{"formula": "amorphous InGaZnO_x (In/Ga/Zn molar ratio 2/3/1)", "case": "O atom (bonded to 1 In and 2 Ga; 3.99 Å from the defect) at an O vacancy holding two H (charge +2; as one H on metal and a hydroxyl; the missing O was bonded to 1 In and 2 Ga; nearest metals Ga at 1.9 Å, In at 1.9 Å, Ga at 3.1 Å, Ga at 3.2 Å and Ga at 3.6 Å)", "xc": "HSE06 on r2SCAN geometries", "remark": "such values missed their lab check; a learned potential made the glass; includes a lasting rearrangement of the glass", "¹⁷O quadrupolar coupling constant C_Q [MHz]": 5.21}
{"formula": "non-crystalline In-Ga oxide of metal composition In:Ga = 1:1", "case": "O atom (bonded to 1 In and 2 Ga; 3.20 Å from the defect) at an O vacancy (charge +2; the missing O was bonded to 3 Ga; nearest metals Ga at 2.2 Å, Ga at 2.2 Å, Ga at 2.8 Å, Ga at 2.9 Å and Ga at 3.5 Å)", "xc": "LAK on r2SCAN geometries", "remark": "such values missed their lab check; a learned potential made the glass", "¹⁷O quadrupolar coupling constant C_Q [MHz]": 3.41}
{"formula": "amorphous In-Ga-Zn oxide (In:Ga:Zn = 4:1:1)", "case": "O atom (bonded to 4 In at 2.14 to 2.25 Å), defect-free, quenched sample 6", "xc": "r2SCAN", "remark": "such values missed their lab check; a learned potential made the glass", "¹⁷O quadrupolar coupling constant C_Q [MHz]": 1.75, "EFG tensor asymmetry": 0.74}
{"formula": "amorphous In-Ga oxide (In:Ga = 2:1)", "case": "O atom (bonded to 2 In and 1 Ga; 2.90 Å from the defect) at an O vacancy holding one H (charge +1; as H on metal; the missing O was bonded to 2 In and 1 Ga; nearest metals Ga at 1.9 Å, In at 2.1 Å, In at 2.7 Å, In at 3.3 Å and In at 3.5 Å)", "xc": "r2SCAN", "remark": "such values missed their lab check; a learned potential made the glass", "¹⁷O quadrupolar coupling constant C_Q [MHz]": 4.68, "EFG tensor asymmetry": 0.62}
{"formula": "amorphous InGaZnO_x (In/Ga/Zn molar ratio 10/1/1)", "case": "O atom (bonded to 4 In at 2.12 to 2.24 Å) (the higher in coupling of 2 such), defect-free, melt-quenched sample 5", "xc": "HSE06 on r2SCAN geometries", "remark": "such values missed their lab check; a learned potential made the glass", "¹⁷O quadrupolar coupling constant C_Q [MHz]": 1.88}
{"formula": "amorphous InGaZnO_x (In/Ga/Zn molar ratio 2/1/3)", "case": "O atom (bonded to 1 In and 2 Zn; to 1 In and 3 Zn without the defect; 2.04 Å from the defect) at an O vacancy (charge +2; the missing O was bonded to 2 In and 2 Zn; nearest metals Zn at 2.1 Å, In at 2.3 Å, In at 2.3 Å, Zn at 2.4 Å and Zn at 3.5 Å)", "xc": "r2SCAN", "remark": "such values missed their lab check; a learned potential made the glass", "¹⁷O quadrupolar coupling constant C_Q [MHz]": 2.11, "EFG tensor asymmetry": 0.53}
{"formula": "amorphous In-Zn oxide (In:Zn = 1:3)", "case": "O atom (bonded to 1 In and 3 Zn; 2.69 Å from the defect) at interstitial H (charge +1; as a hydroxyl; nearest metals Zn at 2.3 Å, Zn at 2.5 Å, Zn at 2.5 Å, Zn at 2.5 Å and In at 2.6 Å)", "xc": "r2SCAN", "remark": "such values missed their lab check; a learned potential made the glass", "¹⁷O quadrupolar coupling constant C_Q [MHz]": 3.19, "EFG tensor asymmetry": 0.50}
{"formula": "non-crystalline In-Ga oxide of metal composition In:Ga = 1:5", "case": "O atom (bonded to 3 Ga at 1.85 to 2.10 Å) (the lower in coupling of 2 such), defect-free, melt-quenched sample 6", "xc": "r2SCAN", "remark": "such values missed their lab check; a learned potential made the glass", "¹⁷O quadrupolar coupling constant C_Q [MHz]": 4.29, "EFG tensor asymmetry": 0.85}
{"formula": "amorphous InGaZnO_x (In/Ga/Zn molar ratio 1/3/2)", "case": "O atom (bonded to 2 Ga and 1 Zn at 1.81 to 1.97 Å), defect-free, melt-quenched sample 6", "xc": "r2SCAN", "remark": "such values missed their lab check; a learned potential made the glass", "¹⁷O quadrupolar coupling constant C_Q [MHz]": 6.03, "EFG tensor asymmetry": 0.54}
{"formula": "amorphous In-Ga-Zn oxide (In:Ga:Zn = 3:2:1)", "case": "O atom (bonded to 1 In, 2 Ga and 1 Zn at 1.87 to 2.57 Å), defect-free, quenched sample 8", "xc": "HSE06 on r2SCAN geometries", "remark": "such values missed their lab check; a learned potential made the glass", "¹⁷O quadrupolar coupling constant C_Q [MHz]": 2.78}
{"formula": "amorphous InGaZnO_x (In/Ga/Zn molar ratio 1/3/6)", "case": "O atom (bonded to 2 Ga and 1 Zn; 3.66 Å from the defect) at an O vacancy (charge 0; the missing O was bonded to 1 Ga and 3 Zn; nearest metals Ga at 1.4 Å, Zn at 1.7 Å, Zn at 1.8 Å, Zn at 2.5 Å and Zn at 3.5 Å)", "xc": "LAK on r2SCAN geometries", "remark": "such values missed their lab check; a learned potential made the glass", "¹⁷O quadrupolar coupling constant C_Q [MHz]": 5.52}
{"formula": "amorphous InGaZnO_x (In/Ga/Zn molar ratio 1/4/1)", "case": "O atom (bonded to 1 In, 2 Ga and 1 Zn; 3.48 Å from the defect) at interstitial H (charge -1; as a hydroxyl; nearest metals Ga at 2.5 Å, Zn at 2.7 Å, In at 2.7 Å, Ga at 3.0 Å and In at 3.0 Å)", "xc": "r2SCAN", "remark": "such values missed their lab check; a learned potential made the glass; it may ionize in a larger cell; metals trap two of the electrons, and in HSE06 such forms are almost never as stable as charge +1; includes a lasting rearrangement of the glass", "¹⁷O quadrupolar coupling constant C_Q [MHz]": 3.25, "EFG tensor asymmetry": 0.40}
{"formula": "amorphous InGaZnO_x (In/Ga/Zn molar ratio 1/1/2)", "case": "O atom (bonded to 1 In, 1 Ga and 1 Zn; 3.07 Å from the defect) at an O vacancy (charge 0; the missing O was bonded to 1 In and 2 Zn; nearest metals Zn at 1.6 Å, Zn at 1.6 Å, In at 2.1 Å, Zn at 2.8 Å and In at 3.0 Å)", "xc": "r2SCAN", "remark": "such values missed their lab check; a learned potential made the glass", "¹⁷O quadrupolar coupling constant C_Q [MHz]": 5.07, "EFG tensor asymmetry": 0.25}
{"formula": "non-crystalline In-Zn oxide of metal composition In:Zn = 2:1", "case": "O atom (bonded to 3 In at 2.05 to 2.09 Å), defect-free, melt-quenched sample 5", "xc": "HSE06 on r2SCAN geometries", "remark": "such values missed their lab check; a learned potential made the glass", "¹⁷O quadrupolar coupling constant C_Q [MHz]": 5.59}
{"formula": "amorphous InGaZnO4 generated with a cooling rate of 270 K/ps", "case": "O atom (bonded to 4 Zn; 2.61 Å from the defect) at an O vacancy with one H 4.0 Å away (charge -1; as H on metal; the missing O was bonded to 2 In and 1 Ga; the metals nearest to the vacant site are Zn at 1.7 Å, In at 2.0 Å, In at 2.5 Å, Zn at 3.0 Å and Ga at 3.5 Å)", "xc": "LAK on r2SCAN geometries", "remark": "such values missed their lab check; a learned potential made the glass; it may ionize in a larger cell; metals trap two of the electrons, and in HSE06 such forms are almost never as stable as charge +1", "¹⁷O quadrupolar coupling constant C_Q [MHz]": -2.65}
{"formula": "non-crystalline In-Ga oxide of metal composition In:Ga = 1:2", "case": "O atom (bonded to 1 In and 2 Ga at 1.82 to 2.18 Å), defect-free, melt-quenched sample 4", "xc": "HSE06 on r2SCAN geometries", "remark": "such values missed their lab check; a learned potential made the glass", "¹⁷O quadrupolar coupling constant C_Q [MHz]": 5.56}
{"formula": "non-crystalline Ga-Zn oxide of metal composition Ga:Zn = 1:1", "case": "O atom (bonded to 1 Ga and 3 Zn; 2.93 Å from the defect) at interstitial H (charge -1; as H on metal; nearest metals Zn at 1.6 Å, Ga at 1.8 Å, Zn at 2.4 Å, Ga at 3.0 Å and Zn at 3.1 Å)", "xc": "r2SCAN", "remark": "such values missed their lab check; a learned potential made the glass; usually not the lowest form at this charge", "¹⁷O quadrupolar coupling constant C_Q [MHz]": -2.73, "EFG tensor asymmetry": 0.71}
{"formula": "amorphous Ga-Zn oxide (Ga:Zn = 5:1)", "case": "O atom (bonded to 3 Ga at 1.87 to 1.91 Å), defect-free, quenched sample 6", "xc": "HSE06 on r2SCAN geometries", "remark": "such values missed their lab check; a learned potential made the glass", "¹⁷O quadrupolar coupling constant C_Q [MHz]": 6.58}
{"formula": "non-crystalline In-Ga oxide of metal composition In:Ga = 3:1", "case": "O atom (bonded to 2 In and 1 Ga; 3.63 Å from the defect) at an O vacancy (charge +2; the missing O was bonded to 3 In and 1 Ga; nearest metals Ga at 2.0 Å, In at 2.3 Å, In at 2.7 Å, In at 2.8 Å and In at 3.1 Å)", "xc": "HSE06 on r2SCAN geometries", "remark": "such values missed their lab check; a learned potential made the glass", "¹⁷O quadrupolar coupling constant C_Q [MHz]": 5.42}
{"formula": "non-crystalline Ga-Zn oxide of metal composition Ga:Zn = 1:5", "case": "O atom (bonded to 4 Zn; 2.83 Å from the defect) at interstitial H (charge -1; as H on metal; nearest metals Zn at 1.6 Å, Zn at 1.8 Å, Zn at 3.0 Å, Zn at 3.0 Å and Zn at 3.2 Å)", "xc": "LAK on r2SCAN geometries", "remark": "such values missed their lab check; a learned potential made the glass; usually not the lowest form at this charge", "¹⁷O quadrupolar coupling constant C_Q [MHz]": -2.04}
{"formula": "a-In2O3", "case": "O atom (bonded to 3 In; 2.69 Å from the defect) at an O vacancy holding one H (charge +1; as H on metal; the missing O was bonded to 4 In; nearest metals In at 2.3 Å, In at 2.4 Å, In at 2.5 Å, In at 2.5 Å and In at 3.0 Å)", "xc": "LAK on r2SCAN geometries", "remark": "such values missed their lab check; a learned potential made the glass", "¹⁷O quadrupolar coupling constant C_Q [MHz]": 4.49}
{"formula": "non-crystalline In-Zn oxide of metal composition In:Zn = 1:2", "case": "O atom (bonded to 1 In and 3 Zn; 2.74 Å from the defect) at interstitial H (charge -1; as H on metal; nearest metals Zn at 1.6 Å, In at 1.8 Å, Zn at 2.4 Å, Zn at 2.9 Å and Zn at 3.1 Å)", "xc": "LAK on r2SCAN geometries", "remark": "such values missed their lab check; a learned potential made the glass; usually not the lowest form at this charge", "¹⁷O quadrupolar coupling constant C_Q [MHz]": -1.00}
{"formula": "non-crystalline Ga-Zn oxide of metal composition Ga:Zn = 1:2", "case": "O atom (bonded to 1 Ga and 3 Zn; 2.87 Å from the defect) at an O vacancy holding two H (charge 0; as two H on metals; the missing O was bonded to 1 Ga and 3 Zn; nearest metals Ga at 1.8 Å, Zn at 2.1 Å, Zn at 2.2 Å, Zn at 3.1 Å and Zn at 3.2 Å)", "xc": "HSE06 on r2SCAN geometries", "remark": "such values missed their lab check; a learned potential made the glass; includes a lasting rearrangement of the glass", "¹⁷O quadrupolar coupling constant C_Q [MHz]": -3.11}
{"formula": "non-crystalline In-Zn oxide of metal composition In:Zn = 5:1", "case": "O atom (bonded to 4 In at 2.15 to 2.20 Å), defect-free, melt-quenched sample 7", "xc": "r2SCAN", "remark": "such values missed their lab check; a learned potential made the glass; the sign means little, as η is near 1", "¹⁷O quadrupolar coupling constant C_Q [MHz]": 1.98, "EFG tensor asymmetry": 0.94}
{"formula": "amorphous In-Zn oxide (In:Zn = 1:1)", "case": "O atom (bonded to 2 In and 2 Zn; 3.66 Å from the defect) at an O vacancy with one H 2.3 Å away (charge -1; as H on metal; the missing O was bonded to 1 In and 3 Zn; the metals nearest to the vacant site are In at 1.9 Å, Zn at 2.0 Å, Zn at 2.2 Å, Zn at 2.2 Å and In at 3.0 Å)", "xc": "LAK on r2SCAN geometries", "remark": "such values missed their lab check; a learned potential made the glass; it may ionize in a larger cell; metals trap two of the electrons, and in HSE06 such forms are almost never as stable as charge +1", "¹⁷O quadrupolar coupling constant C_Q [MHz]": 2.10}
{"formula": "amorphous In-Ga-Zn oxide (In:Ga:Zn = 1:1:4)", "case": "O atom (bonded to 4 Zn; to 3 Zn without the defect; 3.49 Å from the defect) at interstitial H (charge -1; as a hydroxyl; nearest metals Zn at 2.5 Å, Zn at 2.7 Å, Zn at 2.8 Å, Zn at 2.8 Å and Ga at 3.0 Å)", "xc": "HSE06 on r2SCAN geometries", "remark": "such values missed their lab check; a learned potential made the glass; metals trap two of the electrons, and in HSE06 such forms are almost never as stable as charge +1", "¹⁷O quadrupolar coupling constant C_Q [MHz]": -1.27}
{"formula": "a-Ga2O3", "case": "O atom (bonded to 3 Ga; 2.70 Å from the defect) at interstitial H (charge +1; as a hydroxyl; nearest metals Ga at 2.4 Å, Ga at 2.5 Å, Ga at 2.5 Å, Ga at 2.6 Å and Ga at 3.0 Å)", "xc": "LAK on r2SCAN geometries", "remark": "such values missed their lab check; a learned potential made the glass", "¹⁷O quadrupolar coupling constant C_Q [MHz]": 6.22}
{"formula": "amorphous InGaZnO_x (In/Ga/Zn molar ratio 2/1/2)", "case": "O atom (bonded to 2 In and 1 Ga; 2.90 Å from the defect) at interstitial H (charge -1; as a hydroxyl; nearest metals Zn at 2.4 Å, Zn at 2.5 Å, In at 2.7 Å, In at 2.9 Å and In at 3.0 Å)", "xc": "HSE06 on r2SCAN geometries", "remark": "such values missed their lab check; a learned potential made the glass; it may ionize in a larger cell; metals trap two of the electrons, and in HSE06 such forms are almost never as stable as charge +1; includes a lasting rearrangement of the glass", "¹⁷O quadrupolar coupling constant C_Q [MHz]": 6.25}
{"formula": "amorphous InGaZnO_x (In/Ga/Zn molar ratio 4/2/3)", "case": "O atom (neighbours In at 2.04 Å (which has 5 O), In at 2.07 Å (5 O), In at 2.13 Å (5 O); 3.8 Å from the defect) at an O vacancy with one H 2.2 Å away (charge -1; as H on metal; the missing O was bonded to 1 In, 1 Ga and 2 Zn; the metals nearest to the vacant site are Zn at 1.4 Å, Ga at 1.5 Å, Zn at 2.0 Å, In at 2.4 Å and Zn at 3.4 Å)", "xc": "r2SCAN", "remark": "such values missed their lab check; a learned potential made the glass; it may ionize in a larger cell; metals trap two of the electrons, and in HSE06 such forms are almost never as stable as charge +1", "¹⁷O quadrupolar coupling constant C_Q [MHz]": 3.83, "EFG tensor asymmetry": 0.73}
{"formula": "amorphous In-Ga-Zn oxide (In:Ga:Zn = 1:2:1)", "case": "O atom (neighbours Ga at 1.88 Å (which has 4 O), Ga at 1.94 Å (5 O), Ga at 1.96 Å (4 O); 3.22 Å from the defect) at an O vacancy holding one H (charge +1; as H on metal; the missing O was bonded to 1 In and 2 Ga; nearest metals Ga at 1.8 Å, Ga at 2.2 Å, In at 3.3 Å, In at 3.4 Å and Ga at 3.5 Å)", "xc": "r2SCAN", "remark": "such values missed their lab check; a learned potential made the glass", "¹⁷O quadrupolar coupling constant C_Q [MHz]": 5.76, "EFG tensor asymmetry": 0.55}
{"formula": "amorphous In-Ga-Zn oxide (In:Ga:Zn = 5:1:6)", "case": "O atom (bonded to 2 In and 2 Zn at 2.00 to 2.50 Å), defect-free, quenched sample 6", "xc": "HSE06 on r2SCAN geometries", "remark": "such values missed their lab check; a learned potential made the glass", "¹⁷O quadrupolar coupling constant C_Q [MHz]": 2.40}
{"formula": "amorphous InGaZnO_x (In/Ga/Zn molar ratio 3/1/1)", "case": "O atom (bonded to 2 In and 1 Ga; 3.12 Å from the defect) at an O vacancy (charge +2; the missing O was bonded to 2 In and 1 Ga; nearest metals Ga at 1.8 Å, In at 2.0 Å, In at 2.5 Å, In at 3.4 Å and Zn at 3.5 Å)", "xc": "HSE06 on r2SCAN geometries", "remark": "such values missed their lab check; a learned potential made the glass; includes a lasting rearrangement of the glass", "¹⁷O quadrupolar coupling constant C_Q [MHz]": 6.33}